Simulation summary

Crystal; Space group; Case; Method; a-axis length [Å]; Cell parameter along the c axis [Å]; Average distance from the dopant site to its 4 nearest neighbors [Å]; Atomic volume change ΔΩ/Ω0 [%]
GeSi₇; R3m; substitutional P on the Ge site, 1 out of 4; DFT-PBEsol; 3.855; 37.53; 2.344; -1.139